SiH2(NEt2)2 adsorbed on Ge(100)-(2×1), with one OH and one H on each dimer, and every OH on the same side of the row, coverage 0.39 per nm², intact
functional: ωB97M-V//r2SCAN+rVV10
remark: not checked against measurements; at best metastable, as a reacted form is lower in r2SCAN+rVV10
adsorption energy (negative if bound): -0.87 eV

Si4O5N2 (amorphous), reaction Si-N + HCl → Si-Cl + H-N of one molecule with one Si-N bond, one 1.75 Å bond picked for low TS energy and forming Si–N–Si angles of 115° and 129°, with 2 O and 2 N on the attacked Si and 3 Si on the leaving N
functional: transition-state theory on r2SCAN+rVV10
remark: not checked against measurements; a learned potential made the glass; rough, as the saddle's unstable mode wasn't resolved; the attacked bond doesn't fully break; no tunnelling or back reaction
log10 prefactor (s⁻¹, incl. ZPE term, 25 °C): 12.0
lg k at 400 °C (rate constant k in s⁻¹, reactant molecule already beside the bond): 7.9
log10 of the number of reactions per bond per second at 400 °C when equilibrated with the gas at 1 bar: 4.4
log10 prefactor (s⁻¹, incl. ZPE term, 400 °C): 11.8
lg k at 900 °C (rate constant k in s⁻¹, reactant molecule already beside the bond): 9.5
log10 of the number of reactions per bond per second at 900 °C when equilibrated with the gas at 1 bar: 4.8

ordered Hf0.5Zr0.5O2 (No. 7), substitutional F impurity at the O site (F_{O}), polar orthorhombic phase, Hf and Zr in alternate (001) planes, charge -1, at a 3-fold site of O, C1 symmetry, atom: the defect's F, with 2 Zr, 1 Hf and 4 O as neighbours
functional: RPBE at r2SCAN's lattice
Einstein frequency along the stiffest axis (all other atoms fixed): 443 cm-1

HfO2(-111) (monoclinic, clean surface), band of the antisymmetric deformation of CH3 bonded to Si (mixed with the umbrella of CH3 bonded to N; 4 modes per cell) at the reacting site after the step SiMe2(NMe2)2 → SiMe2(NMe2)* + NMe2*, 1.3 nm² per periodic cell
functional: PBEsol
remark: not checked against measurements; the product may have lower forms; rough, from few k-points
infrared band strength per cell, summed over the two in-plane axes: 13 km/mol